Crystal & Case & Theory & Remark & Excess stress per surface transverse to the 5.06 Å cell edge (positive values tensile) [N/m] \\
\hline
free-standing (112) slab of tetragonal (P42/nmc) Hf0.5Zr0.5O2 with 6 cation layers & Miller indices referred to a 3.6 × 3.6 × 5.2 Å cell, alternating Hf and Zr planes, clean surface & r²SCAN+rVV10 & not checked against measurements; the film left that phase as it relaxed, and what it became depends on the search & -0.05 \\